Computed values

Compound  Symmetry  System  Theory  Remark  Shortest Zn–N separation, defect charge 0 [angstrom]
Al₇BN₈  Cm  Zn at an interstitial site, chemically ordered alloy  DD-RSH-CAM  the guest may have taken a host atom's site; this charge state isn't settled  1.96